* inward diffusion of H at the Si-terminated hexagonal MoSi2(10-11) surface, the most weakly bound atom of an adsorbed layer of 9.8 H atoms/nm² (7 per cell), with the others left on the surface, from its most stable site up to 2.15 Å deep to that 2.15 to 4.3 Å deep, no tunneling: RPBE + harmonic transition-state theory on rescaled rev-vdW-DF2 geometries and vibrations (remark: not checked against measurements) rate constant at 200 °C expressed as log₁₀(k/s⁻¹) 7.2, rate constant at 300 °C expressed as log₁₀(k/s⁻¹) 8.2, rate constant at 400 °C expressed as log₁₀(k/s⁻¹) 8.9
* wet-etch step in which aqueous NH₂O⁻ breaks the Si-Ge bond of the SiGe cluster model SiH(OH)₂-GeH₃, plus 3 explicit H2O, etchant conc. 1 M, proceeding associatively: r2SCAN-D4/SMD//B3LYP-D4 (remark: this method missed its lab check) Gibbs free energy of association of the separated reactants into the reactant complex at 25 °C -31.6 kJ mol⁻¹, ΔG of TS1 for Si-O bond formation at 25 °C with respect to the separate reactants 9.3 kJ mol⁻¹, Gibbs free energy of the first intermediate (adduct) relative to the separated reactants at 25 °C -11.4 kJ mol⁻¹, Gibbs free energy change ΔG on going from the separated reactants to the second TS (Si–Ge scission) at 25 °C -6.5 kJ mol⁻¹, ΔG of the second intermediate vs. separated reactants (bond broken, new group bound to the center, 25 °C) -46.2 kJ mol⁻¹, G(TS3, H transfer) − G(isolated reactants) at 25 °C -42.6 kJ mol⁻¹
* O diffusion along the Σ3 (111)[1-10] symmetric tilt grain boundary in fcc Ir: RPBE (remark: the same calculation in r2SCAN missed its lab check) migration activation energy Em of the O interstitial along [1-10] 2.11 eV, migration activation energy Em of the O interstitial along [11-2] 2.11 eV
* Si₃N₄ on polar-face Al₀.₂₅Ga₀.₇₅N, N vacancy (charge +3; 4.0 Å into the amorphous Si3N4 from the interface at the N face (000-1) of Al0.25Ga0.75N; nearest its centre are Si at 1.7 Å, N at 1.7 Å and N at 2.1 Å) in a stack: PBEsol on HSE06 geometries (remark: atoms' shifts narrowly missed their lab check; one small model of the interface) defect-induced initial-state ΔEB(N 1s) for one atom at a distance of 2.6 Å from the defect center 1.58 eV, defect-induced initial-state ΔEB(N 1s) for one atom at a distance of 2.9 Å from the defect center 1.72 eV, defect-induced N 1s XPS binding energy shift in the initial-state approximation for the one atom of the lower-valued of 2 types located 3.0 Å from the center of the defect 1.01 eV, change in N 1s binding energy on introducing the defect (initial-state model, single atom, higher in value of 2 kinds of site 3.0 Å from the defect centre) 1.79 eV, defect-induced initial-state ΔEB(Si 2p) for one atom at a distance of 3.0 Å from the defect center 1.54 eV, defect-induced N 1s XPS binding energy shift in the initial-state approximation for the one atom of the lower-valued of 2 types located 3.1 Å from the center of the defect 0.70 eV
* wurtzite zinc(II) oxide (P6₃mc), nearest-neighbor N_O–Ag_Zn pair, charge 0, spin 1, about C1 symmetry, nucleus: Zn with 3 O at 1.95 to 1.98 Å and 1 N at 1.98 Å, 1.98 Å from the atom with the most spin: hybrid DFT (HSE06) (remark: the ground state is unsure; the sign means little, as η is near 1) ⁶⁷Zn electric quadrupole coupling e²qQ/h 5.39 MHz, EFG asymmetry (Vxx − Vyy)/Vzz 0.96
* 2H-tungsten disulphide (P6₃/mmc), nearest-neighbor Hᵢ–Ta_W pair, 2H polytype, at the measured lattice, charge 0, atom: Ta with 1 H at 1.91 Å and 6 S at 2.42 to 2.47 Å, part of the defect: HSE06 ΔSCF on r2SCAN geometries (remark: such values missed their lab check, which had only other elements; the frozen core may make Ta's shifts 10 to 20% too large) Ta 4f core-level shift with respect to Ta_W in the -1 charge state 0.82 eV
* reaction in which H₂O₂ oxidizes the Ge–Si bond of Ge(OSiH₃)₂(SiH₃)-SiH₃, a molecular model of SiGe underneath its native oxide, in water, microsolvated by 3 additional H2O, c(etchant) = 1 mol/L, oxidation in multiple steps: PBE0-D3(BJ)/SMD//B3LYP-D4 (remark: this method missed its lab check; ωB97M-V's barriers for Ge and SiGe are far above those from measured etch rates) ΔG‡ at 25 °C (maximum rise in G from the reactants or any prior minimum) 88.1 kJ mol⁻¹, decadic logarithm of the Eyring–Polanyi rate per bond in s⁻¹ at 25 °C with etchant at 1 mol dm⁻³ -2.6
* monoclinic zirconium dioxide, nearest-neighbor Fᵢ–Ge_Zr pair, charge 0, spin 1/2, about C1 symmetry, nucleus: O with 3 Zr at 2.04 to 2.11 Å, 4.58 Å from the atom with the most spin: DD-PBE0 on HSE06 geometries (remark: a lower, rearranged state exists) isotropic hyperfine interaction with the oxygen-17 nucleus -4.51 MHz, electron–nuclear dipolar coupling constant T for ¹⁷O (A∥ = A_iso + 2T) -3.26 MHz, ¹⁷O quadrupolar coupling constant CQ -0.79 MHz, spin density integrated over the atom's Voronoi cell 0.019 electrons
* zincblende Al₀.₇₅Sc₀.₂₅N with 4.17% of the anion sites occupied by P, fully relaxed, single Al₃₆Sc₁₂P₂N₄₆ SQS: r2SCAN+rVV10 (remark: not checked against measurements) E − Ewz 102.6 meV per formula unit
* the reaction Al(CH3)Cl* → Al(CH3)* + Cl* on Al-terminated Ni2Al3(10-11): r2SCAN+rVV10//rev-vdW-DF2 (remark: this method puts whole depositions too far uphill) surface reaction energy ΔE, each adsorbate in its own cell -0.56 eV
* SiO2 on the polar faces of GaN, O atom (bonded to 3 Si at 1.76 to 1.79 Å; 2.4 Å from the defect's centre; 1.3 Å into the amorphous SiO2 from the interface at the N face (000-1) of GaN) at an O vacancy (charge +2; 2.7 Å into the amorphous SiO2 from the interface at the N face (000-1) of GaN) in a stack: PBEsol ΔSCF on HSE06 geometries (remark: atoms' shifts narrowly missed their lab check; one small model of the interface) O 1s binding energy shift with respect to the same atom without the defect 2.62 eV, initial-state part of the defect-induced O 1s BE shift (same atom, with vs. without the defect) 2.92 eV, final-state term of ΔEB(O 1s) relative to the same atom in the defect-free model -0.30 eV
* Si(OH)₃-GeH₃ + NH₄⁺/F⁻ (aqueous Si–Ge cleavage, SiGe cluster model), associative route in 1 M pre-associated etchant with 3 extra explicit solvent waters: B3LYP-D4/C-PCM (remark: this method missed its lab check; ωB97M-V's barriers for Ge and SiGe are far above those from measured etch rates) ΔG at 25 °C from the lower to the upper of the two points defining the ωB97M-V barrier 55.6 kJ mol⁻¹
* beta-gallium(III) oxide (C2/m), nearest-neighbor Ge_Ga–Fe_Ga pair, ground-state structure at each charge state q: DFT (r2SCAN) (remark: not checked against measurements) relaxation volume in charge state 0 3.7 Å³
* Ag diffusion along the Σ17 (410)[001] symmetric tilt grain boundary in fcc Cu: RPBE (remark: the same calculation in r2SCAN missed its lab check) segregation energy from the Cu lattice interior, most stable bulk site as reference (negative = stable segregation) -0.73 eV
* the reaction MoHCp2* → MoH(Cp)* + (Cp)* on Mo(111): harmonic transition-state theory on RPBE//rev-vdW-DF2 common logarithm of the rate constant of the back reaction in s⁻¹ per site, at 300 °C and unit coverages 0.4
* amorphous gallium zinc oxide with an atomic Ga:Zn ratio of 1:5, Zn atom (bonded to 5 O; to 4 O without the defect; 3.57 Å from the defect) at interstitial H (charge -1; as a hydroxyl; nearest metals Zn at 2.4 Å, Zn at 2.6 Å, Zn at 2.7 Å, Zn at 2.7 Å and Zn at 2.7 Å): LAK on r2SCAN geometries (remark: such values missed their lab check; a learned potential made the glass; metals trap two of the electrons, and in HSE06 such forms are almost never as stable as charge +1; includes a lasting rearrangement of the glass) ⁶⁷Zn quadrupolar coupling constant C_Q 23.9 MHz
* an extra H atom in amorphous Ta50Si20N30, mean over cells, without zero-point energy: PBEsol on rescaled r2SCAN geometries (remark: not checked against measurements; a learned potential made the glass) solution energy Es per dissolved atom at the energetically preferred site, from H₂ gas -0.33 eV
* encounter complex of HfI₄ and SiF₂ preceding the gas-phase insertion that yields Hf(SiF₂I)I₃, singlet state: PW6B95-D3(BJ)//ωB97X-D3(BJ) (remark: not checked against measurements) enthalpy at 298 K with respect to the infinitely separated reactants -37.1 kJ mol⁻¹
* gas-phase dissociative electron attachment e⁻ + Ti(NMe2)3(SMe) → Ti(NMe2)2(SMe)⁻ + NMe2: r2SCAN-D4//ωB97X-D3(BJ) (remark: not checked against measurements) minimum energy thermochemically required for the reaction at 0 K 2.89 eV
* acetylacetone (enol) adsorbed on hydroxylated tetragonal SrTiO3(001), SrO-ended, with 3.3 OH that bridge two Sr and 3.3 lattice OH per nm², coverage 0.83 per nm², intact: ωB97M-V//r2SCAN+rVV10 (remark: not checked against measurements; the real surface's reconstruction is left out; the surface is metastable, as it has a lower form; at best metastable, as a reacted form is lower in r2SCAN+rVV10; a bond of the surface opens) adsorption energy, negative when adsorption is favourable -1.40 eV
* HfZrO4 (Pc), Sc on Hf's site next to interstitial H, net spin 1 μB at charge +1 and 0 μB at charge 0, in a metastable form at charge +1: DFT (r2SCAN) (remark: one charge would lose its carrier to a band; the host also self-traps holes; such energies were too low in their lab check) vertical valence-band-to-defect transition energy, initial charge +1 0.81 eV
* gaseous MnCp(OH), name: (cyclopentadienyl)(hydroxo)manganese: G0W0@ωB97X-D3(BJ)//ωB97X-D3(BJ) (remark: not checked against measurements) binding energy of occupied level 1 counted down from the HOMO, degenerate levels counted once 8.1 eV, binding energy of occupied level 2 counted down from the HOMO, degenerate levels counted once 8.2 eV, binding energy of occupied level 3 counted down from the HOMO, degenerate levels counted once 9.1 eV, binding energy of occupied level 4 counted down from the HOMO, degenerate levels counted once 9.9 eV, binding energy of occupied level 5 counted down from the HOMO, degenerate levels counted once 10.4 eV, binding energy of occupied level 6 counted down from the HOMO, degenerate levels counted once 10.9 eV
* the reaction Al(Me-amd)(C2H5)* → Al(C2H5)* + Me-amd* on Al/Ru-terminated RuAl(110), Me-amd: N,N'-dimethylacetamidinate: r2SCAN+rVV10//rev-vdW-DF2 (remark: the same calculation in rev-vdW-DF2 missed its lab check; the slab's lower magnetic state isn't used) activation barrier relative to the adsorbed reactant 0.32 eV
* unfunctionalized MgO(100), ordered monolayer of the amine C12H27N (R-NH2 → RNH2*, R = dodecyl): BEEF-vdW on rev-vdW-DF2 geometries (remark: not checked against measurements; a small difference, which magnifies errors) differential reaction energy per molecule from 3.25 to 3.79 molecules/nm² (negative = favorable) -0.9 eV, differential reaction energy per molecule from 3.79 to 4.55 molecules/nm² (negative = favorable) -1.2 eV